DFT results

## antiparallel-stacked ZrSe2 bilayer (interlayer sliding, AbC AcB → AbC BaC), εxx = εyy = -4%, atomic planes listed from the bottom, A/B/C for anions and a/b/c for cations
r2SCAN+rVV10 results
remark: this method missed its lab check
width of a shear domain wall (Frenkel-Kontorova model): 4.72 nm

## monolayer α-In2Se3 (tetrahedral side down) sliding over monolayer α-In2Se3 (tetrahedral side up) from the AcBbA BcCaB to the AcBbA CaAbC configuration, εxx = εyy = +2%, atomic planes listed from the bottom, A/B/C for anions and a/b/c for cations
optB86b-vdW results
remark: the same calculation in r2SCAN+rVV10 missed its lab check; a layer's own planes slip at some shifts, so it may keep its form only by symmetry; sensitive to the choice of valence shells
width of a shear domain wall (Frenkel-Kontorova model): 3.14 nm

## antiparallel-stacked PtSe2 bilayer (interlayer sliding, AbC AcB → AbC BaC), under 1 GPa of vertical compressive stress, atomic planes lettered upward, capitals mark anions
rev-vdW-DF2 results
remark: the same calculation in r2SCAN+rVV10 missed its lab check; sensitive to the choice of valence shells
width of a shear domain wall (Frenkel-Kontorova model): 2.32 nm

## an antiparallel bilayer of SnS2 sliding from AbC AcB to AbC BaC stacking, at -4% biaxial strain, sites lettered from the bottom, anions in capitals
optB86b-vdW results
remark: the same calculation in r2SCAN+rVV10 missed its lab check; sensitive to the choice of valence shells
width of a shear domain wall (Frenkel-Kontorova model): 4.11 nm

## antiparallel-stacked HfSe2 bilayer (interlayer sliding, AbC AcB → AbC BaC), under 1 GPa of vertical compressive stress, atomic planes lettered upward, capitals mark anions
rev-vdW-DF2 results
remark: the same calculation in r2SCAN+rVV10 missed its lab check; sensitive to the choice of valence shells
width of a shear domain wall (Frenkel-Kontorova model): 3.67 nm

## parallel-aligned BN homobilayer undergoing in-plane interlayer translation from Ab Bc to Ab Ca registry, εxx = εyy = -4%, atomic planes listed from the bottom, A/B/C for anions and a/b/c for cations
r2SCAN+rVV10 results
remark: this method missed its lab check
width of a shear domain wall (Frenkel-Kontorova model): 7.19 nm

## parallel bilayer of WSi2N4 sliding from AbBcBbA BcCaCcB to AbBcBbA CaAbAaC stacking, anion positions in capital letters, lowest atomic plane first
r2SCAN+rVV10 results
remark: this method missed its lab check
width of a shear domain wall (Frenkel-Kontorova model): 7.34 nm

## antiparallel-stacked HfS2 bilayer (interlayer sliding, AbC AcB → AbC BaC), anion positions in capital letters, lowest atomic plane first
rev-vdW-DF2 results
remark: the same calculation in r2SCAN+rVV10 missed its lab check; sensitive to the choice of valence shells
width of a shear domain wall (Frenkel-Kontorova model): 4.78 nm

## R-stacked bilayer MoSe2 sliding from the AbA BcB to the AbA CaC configuration, under 0.5 GPa of vertical compressive stress, atomic planes lettered upward, capitals mark anions
rev-vdW-DF2 results
remark: the same calculation in r2SCAN+rVV10 missed its lab check; sensitive to the choice of valence shells
width of a shear domain wall (Frenkel-Kontorova model): 3.39 nm

## bilayer of α-In2Se3-type Ga2S3 (fourfold side down) on α-In2Se3-type Ga2S3 (fourfold side up) sliding from AcBbA BcCaB to AcBbA CaAbC stacking, anion positions in capital letters, lowest atomic plane first
r2SCAN+rVV10 results
remark: this method missed its lab check
width of a shear domain wall (Frenkel-Kontorova model): 3.97 nm

## parallel-aligned bilayer H-MoTe2 during the sliding transition from AbA-BcB to AbA-CaC, under 2 GPa of vertical compressive stress, atomic planes lettered upward, capitals mark anions
LDA results
remark: the same calculation in r2SCAN+rVV10 missed its lab check
width of a shear domain wall (Frenkel-Kontorova model): 2.26 nm

## R-stacked bilayer WSe2 sliding from the AbA BcB to the AbA CaC configuration, εxx = εyy = +1%, atomic planes listed from the bottom, A/B/C for anions and a/b/c for cations
LDA results
remark: the same calculation in r2SCAN+rVV10 missed its lab check
width of a shear domain wall (Frenkel-Kontorova model): 3.69 nm